Simulation summary

1. Ba2Au5Ag5 in Pmmm, Cs substituting for Ba (next to 12 Ag and 6 Au), 1 in 4: r2SCAN+SOC (remark: doubtful: it includes the strain energy of another functional's geometry) ΔE_sub 1.83 eV
2. Ga3AlB4N8 in P3m1, Hg substituting for B (site 1 of 4), 25% Hg: HSE06 hybrid DFT (remark: doubtful: the k-mesh, or the interpolation on it, may be too coarse) net spin magnetization integrated over the cell 0.375 Bohr magnetons, maximum local spin moment 0.323 Bohr magnetons
3. Ba2CPNBr2 in Cm: r2SCAN meta-GGA (remark: doubtful) m_e* 1.16 m₀
4. Ag2SnSbTe4 in P2/m, Pb atom occupying a Sb lattice site, on 1 of 4 sublattice sites: r2SCAN meta-GGA (remark: doubtful) DOS near E_F (about ±0.4 eV) 0.309 states/eV per atom
5. Sr2PtH4 in I4/mmm, Co substituting for Pt, 1 in 5: r2SCAN meta-GGA ΔE_sub 2.62 eV
6. Hf3Ti2Se10 in P-3m1, neutral Se vacancy (site 2 of 5), 45-atom cell, from the pure elements: r2SCAN+D3(BJ) formation energy E_f 2.25 eV
7. NiCu5(010) slab in Amm2, 6.3 Å thick layer: vdW-DF2 (remark: doubtful: it includes the strain energy of another functional's geometry) specific surface energy 1.10 J/m2
8. CsLiTeBr4Cl2 in C2: AM05 calculated E_gap 2.71 eV
9. CsSc3Cu2Te6 in C2/m, neutral Sc monovacancy (6-fold site), 36-atom cell, μ_i = μ_i(pure element): r2SCAN meta-GGA (remark: doubtful) formation energy E_f 4.92 eV
10. ScPtGaAl in Cmc2_1: r2SCAN meta-GGA lattice constant a 4.187 Å, lattice constant b 9.748 Å, cell length c 6.679 Å, theoretical density 8.205 g/cc, average nearest-neighbour interatomic distance 2.593 Å, minimum interatomic distance 2.527 Å
11. Ga2Sn2Bi(101) slab in I4/mmm, 7.5 Å thick layer: WC specific surface energy 0.47 J/m2
12. ilmenite-type zinc metastannate, Cd atom occupying a Sn lattice site, with 12.5% cadmium: HSE06 hybrid DFT lattice constant a 5.304 Å, cell length c 14.14 Å, average distance from the dopant site to its 6 nearest neighbors 2.177 Å, change in cell volume per atom 0.552 %
13. HfSn2S3Se3 in R3, sheet, 3 layers: HSEsol calculated E_gap 0.84 eV
14. SrAuP(100) slab in I-4m2, 4.3 Å thick layer: r2SCAN meta-GGA (remark: doubtful) DOS near E_F (about ±0.2 eV) 0.315 states/eV per atom
15. Ca2Au3Zn4Sn in C222, In atom occupying an Au lattice site (8-fold site), on 1 of 9 sublattice sites: WC (remark: doubtful: it includes the strain energy of another functional's geometry) ΔE_sub 0.60 eV
16. Ca2LaTaO6(010) slab in C2/m, 5.9 Å thick layer: r2SCAN+D3(BJ)-ATM CBM depth below vacuum 2.14 eV
17. Pb7S6Te in R-3m, Se atom occupying a Te lattice site, on 1 of 4 sublattice sites: r2SCAN meta-GGA lattice constant a 4.272 Å, cell length c 73.21 Å, average distance from the dopant site to its 6 nearest neighbors 3.111 Å, change in cell volume per atom -0.590 %
18. VMo4Si10 in I4/mmm, Sb atom occupying a Si lattice site (site 5 of 5), with 5% antimony: DFT (PBEsol) DOS near E_F (about ±0.4 eV) 0.191 states/eV per atom
19. La2Ni4GaSi3 in P-4m2: HSE12s DOS near E_F (about ±0.4 eV) 0.519 states/eV per atom
20. Cu3Au-type Pt3In: DFT (PBEsol) DOS near E_F (about ±0.4 eV) 0.669 states/eV per atom
21. AgCu4Al2, thin film exposing the (100) face, slab thickness of about 8 Å, indexed in the ordered cell, Ag atoms nearest the surface replaced with Ni: DFT (PBEsol) DOS near E_F (about ±0.2 eV) 0.349 states/eV per atom
22. InAl3B2P6 in P3m1, neutral B vacancy (site 1 of 2), 36-atom cell, from the pure elements: SevenNet-0+D3(BJ) (machine-learned potential) formation energy E_f 1.45 eV
23. Mg3In in P6_3/mmc, Pb atom occupying an In lattice site, on 1 of 12 sublattice sites: OFR2 (remark: doubtful: it includes the strain energy of another functional's geometry) ΔE_sub 0.14 eV
24. Cu2ZnSnS4 (CZTS) in P-42c, neutral Zn interstitial, 32-atom cell, μ_i = μ_i(pure element): DFT (PBEsol) formation energy E_f 1.45 eV
25. Ag2Cu in P-3m1, Au atom occupying an Ag lattice site (site 2 of 3), on 1 of 24 sublattice sites: BEEF-vdW (remark: doubtful: it includes the strain energy of another functional's geometry) ΔE_sub -0.18 eV
26. Pt6Cu5Al(010) slab in Cmmm, 11.7 Å thick layer: r2SCAN meta-GGA average nearest-neighbour interatomic distance 2.581 Å, film thickness (nucleus to nucleus) 10.04 Å, minimum interatomic distance 2.546 Å
27. BaPdZn2 in Cmcm: DFT (PBEsol) Θ_D (elastic) 205.7 K
28. AgCuIn2Sn2S8 in Imm2, neutral Sn interstitial, 28-atom cell, from the pure elements: SCAN+rVV10 (remark: doubtful: it includes the strain energy of another functional's geometry) formation energy E_f 1.48 eV
29. Zr2AgAl in P4/mmm, neutral Zr antisite on the Ag site, 32-atom cell, μ_i = μ_i(pure element): PET-OMAD-S (machine-learned potential) formation energy E_f 0.77 eV
30. SrAuAs(11-20) slab in P-6m2, 8.9 Å thick layer: WC CBM depth below vacuum 3.01 eV
31. Hf3ZrSe6Te2 in P2/m, neutral Hf antisite on the Te site, 24-atom host supercell: rVV10 DOS near E_F (about ±0.4 eV) 0.437 states/eV per atom
32. Na2LiCoH6(11-20) slab in P-3m1, 7.5 Å thick layer: HSE06 hybrid DFT ionization potential 6.07 eV